## ZrFeNi2Pd2 in No. 44
LDA results
remark: doubtful: it includes the strain energy of another functional's geometry
energy of mixing from ZrFeNi4 and ZrFePd4 in the F-43m structure: 16.95 meV/atom

## ZrFeNi3Pd in No. 160
r2SCAN-L results
remark: doubtful: it includes the strain energy of another functional's geometry
energy of mixing from ZrFeNi4 and ZrFePd4 in the F-43m structure: -0.432 meV/atom